{"compound": "reaction Cu(hfac)2* → Cu(CF3C(O)CC(CF3)O)(hfac)* + H* on Al-terminated θ-CuAl2(001) precovered with 2.7 CH3 per nm²", "system": "1.83 nm² cell, hfac: hexafluoroacetylacetonate", "method": "harmonic transition-state theory on rev-vdW-DF2", "remark": "this method missed its lab check on clean surfaces' barriers; the barrier may be too high, as the path starts above the reactants' lowest state; the surface itself rearranges; may be too fast, as any rise to the separated fragments isn't counted", "log10 of the reactive uptake coefficient at 300 °C, excluding site blocking by the layer": 0.0}
{"compound": "splitting of Ru(PF₃)₅* into Ru(PF₃)₄* and PF₃* on the (0001) face of ruthenium with preadsorbed nitrogen at 3.8 × 10¹⁴ cm⁻²", "system": "lateral cell area: 1.59 nm²", "method": "harmonic transition-state theory on RPBE//rev-vdW-DF2", "remark": "the barrier may be too high, as the path starts above the reactants' lowest state; further bonds break past the saddle", "log10 of the reactive uptake coefficient at 300 °C, excluding site blocking by the layer": -32.9}
{"compound": "the reaction CO2* → CO* + O* on Si-terminated CoSi2(111) precovered with 3.6 CO per nm²", "system": "1.12 nm² cell", "method": "harmonic transition-state theory on optB88-vdW//rev-vdW-DF2", "remark": "the same calculation in rev-vdW-DF2 missed its lab check on clean surfaces' barriers; any barrier to entering the layer is left out", "log10 of the reactive uptake coefficient at 300 °C, excluding site blocking by the layer": -2.0}
{"compound": "Al(C₂H₅)₃* dissociation to Al(C₂H₅)₂* and C₂H₅* on Al–Ni-terminated NiAl(110) with an adlayer of 12.8 Al atoms nm⁻²", "system": "lateral cell area: 0.94 nm²", "method": "harmonic transition-state theory on optB88-vdW//rev-vdW-DF2", "remark": "the same calculation in rev-vdW-DF2 missed its lab check on clean surfaces' barriers; no saddle, as the path falls straight to the products; may be too fast, as any rise to the separated fragments isn't counted", "log10 of the reactive sticking coefficient at 300 °C": 0.0}
{"compound": "ScCl₃* decomposition to ScCl₂* + Cl* over Al/Sc-terminated Al₃Sc(111) with 10.3 atoms/nm² of predeposited scandium", "system": "lateral cell area: 1.16 nm²", "method": "harmonic transition-state theory on RPBE//rev-vdW-DF2", "remark": "may be too fast, as any rise to the separated fragments isn't counted", "log10 of the reactive sticking coefficient at 300 °C": 0.0}
{"compound": "reaction AlCpI2* → AlI2* + (Cp)* on Al/Co-terminated CoAl(110)", "method": "harmonic transition-state theory on r2SCAN+rVV10//rev-vdW-DF2", "remark": "the same calculation in rev-vdW-DF2 missed its lab check on barriers; the energy of spin polarization is rev-vdW-DF2's; the barrier may be far too high, as the path may not begin at the reactant's lowest pose; only an estimate, as no saddle converged; the slab's lower magnetic state isn't used", "log10 of the reactive sticking coefficient at 300 °C": 0.0}
{"compound": "the reaction BH3* → BH2* + H* on Mo(110) precovered with 1.7 (CH3)3CN per nm²", "system": "1.75 nm² cell", "method": "harmonic transition-state theory on optB88-vdW//rev-vdW-DF2", "remark": "the same calculation in rev-vdW-DF2 missed its lab check on clean surfaces' barriers; any barrier to entering the layer is left out", "log10 of the reactive uptake coefficient at 300 °C, excluding site blocking by the layer": 0.0}
{"compound": "dissociation of adsorbed CH₃OH to adsorbed CH₃ and OH on Sc/Si-terminated ScSi(010) (c < a < b setting)", "method": "harmonic transition-state theory on optB88-vdW//rev-vdW-DF2", "remark": "the same calculation in rev-vdW-DF2 missed its lab check on barriers", "log10 of the reactive sticking coefficient at 300 °C": -1.0}
{"compound": "the reaction Rh(C2H4)2(Cp)* → Rh(C2H4)(Cp)* + C2H4* on Rh(111) precovered with 5.1 H per nm²", "system": "1.57 nm² cell", "method": "harmonic transition-state theory on rev-vdW-DF2", "remark": "this method missed its lab check on clean surfaces' barriers; a lower path, on which other bonds change too, may exist; any barrier to entering the layer is left out; only an estimate, as no saddle converged; may be too fast, as any rise to the separated fragments isn't counted", "log10 of the reactive uptake coefficient at 300 °C, excluding site blocking by the layer": -0.5}
{"compound": "the reaction Ru(CO)4* → Ru(CO)3* + CO* on Al-terminated RuAl(100) precovered with 3.7 C2H5 per nm²", "system": "1.07 nm² cell", "method": "harmonic transition-state theory on optB88-vdW//rev-vdW-DF2", "remark": "the same calculation in rev-vdW-DF2 missed its lab check on clean surfaces' barriers; the layer rearranges into a higher form than its reference, and a lower one may exist; may be too fast, as any rise to the separated fragments isn't counted", "log10 of the reactive uptake coefficient at 300 °C, excluding site blocking by the layer": 0.0}
{"compound": "H loss from Si₂H₆* to give SiH₃SiH₂* and H* on the Si-terminated (112) facet of tetragonal-phase MoSi₂ already carrying 19.4 Mo adatoms per nm²", "system": "lateral cell area: 1.24 nm²", "method": "harmonic transition-state theory on optB88-vdW//rev-vdW-DF2", "remark": "the same calculation in rev-vdW-DF2 missed its lab check on clean surfaces' barriers; the surface itself rearranges; the layer rearranges into a lower form than its reference; only an estimate, as no saddle converged", "log10 of the reactive sticking coefficient at 300 °C": 0.0}
{"compound": "hydrogen loss from adsorbed NH₃ (NH₃* → NH₂* + H*) on the Ir(111) slab carrying 1.2 preadsorbed C5H4Me groups per nm²", "system": "lateral cell area: 1.61 nm²", "method": "harmonic transition-state theory on optB88-vdW//rev-vdW-DF2", "remark": "the same calculation in rev-vdW-DF2 missed its lab check on clean surfaces' barriers; any barrier to entering the layer is left out", "log10 of the reactive uptake coefficient at 300 °C, excluding site blocking by the layer": -3.8}
{"compound": "*Si₃H₈ decomposition to *SiH₃SiH₂ + *SiH₃ over the Ni/Si-terminated (010) facet of NiSi (lattice constants b < a < c)", "method": "harmonic transition-state theory on rev-vdW-DF2", "remark": "this method missed its lab check on barriers", "log10 of the reactive sticking coefficient at 300 °C": 0.0}